Simulation summary

At the r2SCAN meta-GGA level, an In atom (bonded to 5 O; 3.71 Å from the defect) at an O vacancy (charge +2; the missing O was bonded to 2 In and 1 Ga; nearest metals In at 2.2 Å, In at 2.4 Å, Ga at 2.8 Å, Ga at 3.1 Å and Ga at 3.4 Å) in amorphous In-Ga-O with In:Ga = 1:1 (remark: such values missed their lab check, which had only other elements; a learned potential made the glass; includes a lasting rearrangement of the glass) shows a C_Q (e²qQ/h) of ¹¹⁵In of -185 MHz and a η (EFG) of 0.18.

According to r2SCAN meta-GGA, an In atom (bonded to 5 O; 3.65 Å from the defect) at an O vacancy (charge 0; the missing O was bonded to 3 In; nearest metals In at 1.8 Å, In at 2.3 Å, In at 2.3 Å, In at 3.1 Å and In at 3.6 Å) in non-crystalline In–Ga–Zn oxide with [In]:[Ga]:[Zn] = 10:1:1 (remark: such values missed their lab check, which had only other elements; a learned potential made the glass; it may ionize in a larger cell) has a C_Q (e²qQ/h) of ¹¹⁵In of -127 MHz and a η (EFG) of 0.10.

According to HSE06 on r2SCAN geometries, an In atom (bonded to 5 O at 2.07 to 2.20 Å) (the higher in coupling of 2 such) in non-crystalline In–Ga–Zn oxide with [In]:[Ga]:[Zn] = 2:1:3 (defect-free, quenched sample 2) (remark: such values missed their lab check, which had only other elements; a learned potential made the glass) has a C_Q (e²qQ/h) of ¹¹⁵In of 190 MHz.

At the HSE06 on r2SCAN geometries level, an In atom (bonded to 6 O at 2.05 to 2.42 Å) in amorphous In-Zn-O with In:Zn = 1:1 (defect-free, quenched sample 4) (remark: such values missed their lab check, which had only other elements; a learned potential made the glass) shows a C_Q (e²qQ/h) of ¹¹⁵In of -207 MHz.

According to HSE06 on r2SCAN geometries, an In atom (bonded to 5 O at 2.04 to 2.28 Å) in non-crystalline In–Ga–Zn oxide with [In]:[Ga]:[Zn] = 1:2:1 (defect-free, quenched sample 3) (remark: such values missed their lab check, which had only other elements; a learned potential made the glass) has a C_Q (e²qQ/h) of ¹¹⁵In of 267 MHz.

According to HSE06 on r2SCAN geometries, an In atom (bonded to 6 O; 3.19 Å from the defect) at interstitial H (charge -1; as a hydroxyl; nearest metals Ga at 2.4 Å, In at 2.5 Å, In at 2.8 Å, In at 3.2 Å and Zn at 3.3 Å) in a-InGaZnO4 obtained at a quenching rate of 3 K ps⁻¹ (remark: such values missed their lab check, which had only other elements; a learned potential made the glass; it may ionize in a larger cell; metals trap two of the electrons, and in HSE06 such forms are almost never as stable as charge +1; includes a lasting rearrangement of the glass; the sign means little, as η is near 1) has a C_Q (e²qQ/h) of ¹¹⁵In of -131 MHz.

At the HSE06 on r2SCAN geometries level, an In atom (bonded to 5 O; to 6 O without the defect; 2.41 Å from the defect) at an O vacancy (charge +2; the missing O was bonded to 2 In and 2 Zn; nearest metals Zn at 2.3 Å, In at 2.4 Å, Zn at 2.5 Å, In at 2.6 Å and Zn at 3.0 Å) in non-crystalline In–Ga–Zn oxide with [In]:[Ga]:[Zn] = 5:1:6 (remark: such values missed their lab check, which had only other elements; a learned potential made the glass) shows a C_Q (e²qQ/h) of ¹¹⁵In of 197 MHz.

According to LAK on r2SCAN geometries, an In atom (bonded to 6 O; 3.84 Å from the defect) at an O vacancy holding one H (charge +1; as H on metal; the missing O was bonded to 3 In and 1 Zn; nearest metals In at 2.0 Å, In at 2.4 Å, In at 2.5 Å, Zn at 2.9 Å and In at 3.4 Å) in amorphous In-Ga-Zn oxide (In:Ga:Zn = 5:1:3) (remark: such values missed their lab check, which had only other elements; a learned potential made the glass; the structure isn't a minimum in HSE06) has a C_Q (e²qQ/h) of ¹¹⁵In of -100 MHz.

According to r2SCAN meta-GGA, an In atom (bonded to 5 O at 2.12 to 2.16 Å) (the higher in coupling of 2 such) in amorphous In-Ga-Zn oxide (In:Ga:Zn = 4:2:3) (defect-free, quenched sample 6) (remark: such values missed their lab check, which had only other elements; a learned potential made the glass) has a C_Q (e²qQ/h) of ¹¹⁵In of 252 MHz and a η (EFG) of 0.26.

According to LAK on r2SCAN geometries, an In atom (bonded to 5 O at 2.08 to 2.22 Å) in glassy In2O3 (defect-free, quenched sample 1) (remark: such values missed their lab check, which had only other elements; a learned potential made the glass) has a C_Q (e²qQ/h) of ¹¹⁵In of 238 MHz.

According to LAK on r2SCAN geometries, an In atom (bonded to 5 O and 1 H; to 6 O without the defect; 2.19 Å from the defect) at an O vacancy holding two H (charge +2; as one H on metal and a hydroxyl; the missing O was bonded to 3 In and 1 Ga; nearest metals In at 2.2 Å, In at 2.2 Å, In at 2.3 Å, Ga at 2.4 Å and In at 3.1 Å) in non-crystalline In–Ga–Zn oxide with [In]:[Ga]:[Zn] = 4:1:1 (remark: such values missed their lab check, which had only other elements; a learned potential made the glass; the sign means little, as η is near 1) has a C_Q (e²qQ/h) of ¹¹⁵In of -134 MHz.

At the LAK on r2SCAN geometries level, an In atom (bonded to 6 O; to 5 O without the defect; 2.64 Å from the defect) at interstitial H (charge -1; as a hydroxyl; nearest metals Zn at 2.3 Å, In at 2.6 Å, Ga at 2.7 Å, In at 2.8 Å and Ga at 2.8 Å) in non-crystalline In–Ga–Zn oxide with [In]:[Ga]:[Zn] = 1:1:4 (remark: such values missed their lab check, which had only other elements; a learned potential made the glass; it may ionize in a larger cell; metals trap two of the electrons, and in HSE06 such forms are almost never as stable as charge +1) shows a C_Q (e²qQ/h) of ¹¹⁵In of 221 MHz.

At the HSE06 on r2SCAN geometries level, an In atom (bonded to 5 O; 3.50 Å from the defect) at an O vacancy (charge +2; the missing O was bonded to 2 In, 1 Ga and 1 Zn; nearest metals In at 2.1 Å, Zn at 2.4 Å, Ga at 2.4 Å, In at 2.7 Å and In at 3.5 Å) in non-crystalline In–Ga–Zn oxide with [In]:[Ga]:[Zn] = 2:1:1 (remark: such values missed their lab check, which had only other elements; a learned potential made the glass; the structure isn't a minimum in HSE06) shows a C_Q (e²qQ/h) of ¹¹⁵In of -334 MHz.

According to LAK on r2SCAN geometries, an In atom (bonded to 5 O; 3.60 Å from the defect) at interstitial H (charge -1; as H on metal; nearest metals Zn at 1.6 Å, Zn at 1.7 Å, In at 2.6 Å, In at 2.7 Å and In at 3.5 Å) in non-crystalline In–Ga–Zn oxide with [In]:[Ga]:[Zn] = 3:1:1 (remark: such values missed their lab check, which had only other elements; a learned potential made the glass; usually not the lowest form at this charge; includes a lasting rearrangement of the glass) has a C_Q (e²qQ/h) of ¹¹⁵In of -272 MHz.

According to r2SCAN with semicore states, an In atom (bonded to 6 O at 2.10 to 2.33 Å) in non-crystalline In–Ga–Zn oxide with [In]:[Ga]:[Zn] = 2:2:1 (defect-free, quenched sample 3) (remark: such values missed their lab check, which had only other elements; a learned potential made the glass) has a C_Q (e²qQ/h) of ¹¹⁵In of -160 MHz.

At the HSE06 on r2SCAN geometries level, an In atom (bonded to 5 O at 2.05 to 2.34 Å) in non-crystalline In–Ga–Zn oxide with [In]:[Ga]:[Zn] = 3:1:2 (defect-free, quenched sample 6) (remark: such values missed their lab check, which had only other elements; a learned potential made the glass) shows a C_Q (e²qQ/h) of ¹¹⁵In of -225 MHz.